Calculations on Ti(CH3NCH2)(N(CH3)2)3 adsorbed on Al-terminated Al3Ti(110) with rev-vdW-DF2 (remark: this method missed its lab check) yield an E_form using solid Ti and CH₄, NH₃ and H₂ gases as references of 4.54 eV.

Calculations on cyclo[C(CH3)N(CH3)SiN(CH3)] adsorbed on Ir(111) with rev-vdW-DF2 (remark: this method missed its lab check) yield an E_f (vs. CH₄(g), NH₃(g), SiH₄(g), H₂(g)) of 1.47 eV.